Calculated properties

With MACE-MPA-0 (machine-learned potential), we obtain for IrNi2Si4 (space group R-3m) an elastic stiffness coefficient c44 of 86.26 GPa, a Poisson's ratio ν_H in the Hill approximation of 0.366, an aggregate compressional wave velocity V_P of 5.804 km s⁻¹, an isotropic aggregate V_S of 2.667 km s⁻¹ and an elastic-constant Debye temperature T_D of 373.0 K.